First-principles data

tetragonal LaC2 (space group I4/mmm) by r²SCAN -> density 5.26 g/cm³, energy above competing phases -16 meV/atom, cohesive energy 6.71 eV/atom, states at Fermi level 0.33 per eV per atom [lab value: density = 5.3 g/cm³ (C11 type, tetragonal)]
Hf2NiSi2 (space group C2/m, monoclinic) by r²SCAN -> density 10.14 g/cm³, energy above competing phases -2 meV/atom, cohesive energy 6.24 eV/atom, states at Fermi level 0.56 per eV per atom
CaGdHg2 (space group Fm-3m, cubic) by r2SCAN+rVV10 -> density 9.72 g/cm³, energy above competing phases -7 meV/atom, cohesive energy 2.60 eV/atom, states at Fermi level 0.57 per eV per atom
Hf2Fe3Si (space group P6_3/mmc, hexagonal) by r²SCAN -> density 10.80 g/cm³, energy above competing phases -13 meV/atom, cohesive energy 5.71 eV/atom, states at Fermi level 0.35 per eV per atom
TmNi2Al3 (space group P6/mmm) by r²SCAN -> density 6.62 g/cm³, energy above competing phases -8 meV/atom, states at Fermi level 0.35 per eV per atom
SeO2 (space group P42/mbc) by r2SCAN+rVV10 -> density 4.24 g/cm³, energy above competing phases -198 meV/atom, cohesive energy 3.55 eV/atom [lab value: density = 4.161 g/cm³ (selenolite, tetragonal, 299 K, X-ray diffraction)]
MgCoZn (space group P4_122, tetragonal) by r²SCAN -> density 5.66 g/cm³, energy above competing phases 1 meV/atom, cohesive energy 2.72 eV/atom, states at Fermi level 0.37 per eV per atom
Ag3SbSe2S2 (space group C2, monoclinic) by r2SCAN+rVV10 -> density 5.70 g/cm³, energy above competing phases 42 meV/atom, cohesive energy 3.12 eV/atom
MnP4O12 (space group Pbcn, orthorhombic) by r2SCAN+U -> density 2.72 g/cm³, energy above competing phases 32 meV/atom
Sr3CrS5 (space group P6_3/mcm, hexagonal) by r²SCAN -> density 3.97 g/cm³, energy above competing phases 110 meV/atom, cohesive energy 4.44 eV/atom, states at Fermi level 0.07 per eV per atom
Dy3NiSi2 (space group Pnma) by r²SCAN -> density 7.72 g/cm³, energy above competing phases -30 meV/atom, states at Fermi level 0.41 per eV per atom
ordered Ta0.5Nb0.5C (space group R-3m, rhombohedral) by r²SCAN -> density 11.05 g/cm³, energy above competing phases 20 meV/atom, cohesive energy 8.05 eV/atom, states at Fermi level 0.34 per eV per atom
In5As3S3 (space group Pmm2, orthorhombic) by r2SCAN+rVV10 -> density 4.83 g/cm³, energy above competing phases 55 meV/atom, cohesive energy 3.37 eV/atom
FeGaAl (space group Pmmm, orthorhombic) by r²SCAN -> density 5.47 g/cm³, energy above competing phases 13 meV/atom, cohesive energy 3.87 eV/atom, states at Fermi level 0.09 per eV per atom
BaSrDyBiO6 (space group F-43m, cubic) by r²SCAN -> density 7.35 g/cm³, energy above competing phases 53 meV/atom
MgCu2-type PrOs2 by GGA-PBEsol -> density 15.50 g/cm³, energy above competing phases 39 meV/atom, states at Fermi level 1.25 per eV per atom